α-cristobalite SiO2(101) slab with single (Q3) silanols at a coverage of 4.9 nm⁻², Sb atom (in HIOSb; bonded to O and I, and to O of the surface) of the adsorbed product of the step O-SbI2* + H2O → O-SbI(OH)* + HI (earlier: SbI3 binds at O-H and loses I as HI), surface coverage 0.61 nm⁻² by r2SCAN ΔSCF on r2SCAN+rVV10 geometries (remark: not checked against measurements; the product may have lower forms) => initial-state part of the Sb 3d5/2 shift (relative to Sb bonded to 3 I in gaseous SbI3) 0.19 eV